DFT results

PBEsol run on La2RuPd (space group Fm-3m), (110) surface, 10.1 Å film finished: electron work function = 2.92 eV
PET-OMat-S (machine-learned potential) run on intermetallic SrRhCoSn₂ (space group No. 129) finished: V/N = 21.6 Å³ per atom
r²SCAN+D3(BJ) run on ScSb₅Se₃Te₆ (space group No. 8), free-standing 2D crystal, 1-layer (remark: doubtful) finished: conduction band minimum below the vacuum level = 4.28 eV
PBEsol run on Fe₂Si₃Ge₅As₃P₅ (space group No. 1) finished: calculated band gap = 0.71 eV
PBEsol run on Ca2LaGa6 (space group P6/mmm) (remark: without LO-TO splitting) finished: maximum zone-center phonon frequency (no LO-TO splitting) = 253 cm⁻¹
HSE06 run on YHOSe (space group P21/m), (110) surface, 12.5 Å film finished: calculated band gap = 2.64 eV
PBEsol run on CuO2Br (space group R-3m), (11-20) surface, 6.3 Å film finished: surface formation energy = 0.51 J m⁻²
PBEsol run on Rh2O3(II)-type gallium oxide, (100) surface plane, 7.4 Å thick finished: surface formation energy = 1.20 J m⁻²
HISS run on YbNi2AsP (space group Fmm2) finished: near-Fermi-level density of states (DOS, window half-width ≈ 0.4 eV) = 0.313 states/eV per atom, enthalpy of mixing ΔH_mix from the I4/mmm end members YbNi₂P₂ and YbNi₂As₂ = 11.35 meV per atom
r²SCAN run on manganese iron zinc nitride (MnFe₂ZnN) (space group No. 123), Mn_{Zn}⁰, 30-atom simulation cell finished: near-Fermi-level density of states (DOS, window half-width ≈ 0.4 eV) = 0.520 states/eV per atom, spin polarization ratio near the Fermi energy = -60.96 %, net spin magnetisation per cell = 53.42 Bohr magnetons, max. atomic spin moment m_s = 3.789 Bohr magnetons
HSE06 run on Sn₂S₃Te, free-standing 2D crystal (remark: doubtful) finished: VBM depth below vacuum = 6.06 eV
rSCAN run on Cr2Co (space group I4/mmm), neutral Cr-on-Co antisite, 27-atom cell, Co-rich (remark: doubtful: it includes the strain energy of another functional's geometry) finished: formation enthalpy = 0.54 eV